Q: What does HSE03 give for ScY2AlO6 (R3)?
A: The theoretical band-gap energy is 5.91 eV.

Task: estimate the SCAN result for CsRbFe4As4 (C2/m) (antiferromagnetic order between adjacent (110) planes).
Answer: magnetic moment 0.00 μB per atom